HSE06@PBE gives a two-dimensional (2D) nanosheet of InGaSe$_{2}$ a calculated minimum direct band gap of 2.151 eV.

GGA-PBEsol predicts that Zn$_{2}$SSe in No. 156 (-1.6% biaxial strain in the (0001) plane) has a m$_{h}$* (harmonic average over directions) of 0.333 mₑ, an energy relative to the unstrained structure of 5.179 meV atom⁻¹ and a mean biaxial stress (tension positive) of -2.379 GPa.

GGA-PBEsol predicts that GaIn$_{2}$AsSb$_{2}$ in No. 44 has a volumetric mass density of 5.637 g/cm3, an average nearest-neighbour interatomic distance of 2.612 Å, a cell length a of 4.404 Å, a cell length b of 13.27 Å, a c-axis lattice parameter of 6.226 Å and an avg. NN distance at the In site (4 neighbors) of 2.761 Å.

rev-vdW-DF2 gives V3NbC4 in P4/mmm (remark: doubtful: it includes the strain energy of another functional's geometry) a ΔE$_{f}$ of -0.51 eV atom⁻¹.

AM05 predicts that Ga$_{3}$As$_{2}$Sb in No. 119 has a ΔE$_{f}$ of -0.23 eV atom⁻¹.

GGA-PBE predicts that TiVO$_{4}$ in No. 119 (+1.2% uniaxial strain along [001]) has a density of states N(E) averaged over approximately E$_{F}$ ± 0.2 eV of 0.554 states/eV per atom, a spin polarization ratio near the Fermi energy of 96.16 %, a maximum atom-resolved spin moment of 0.791 Bohr magnetons, an energy relative to the unstrained structure of 0.522 meV atom⁻¹ and a σ$_{uniaxial}$ (tensile > 0) of 1.080 GPa.

GGA-PBEsol gives Zr5TiN6 in C2/m a V/N of 11.4 Å3/atom.

GGA-PBE predicts that hafnium germanate in No. 65 has a ΔE$_{f}$ of -2.45 eV atom⁻¹.